Compound, Symmetry, Functional, Formation enthalpy [eV per atom]
ordered W0.25Mo0.75Te2, "Pmm2, no. 25", r2SCAN+rVV10, -0.2
IrNi2GeSi2, "Pm, no. 6", DFT-PBEsol, -0.5
La3Ti2N3O4, "I-4m2, no. 119", DFT-r2SCAN, -2.8
MgCu2Te2, "P-4m2, no. 115", DFT (LDA), -0.2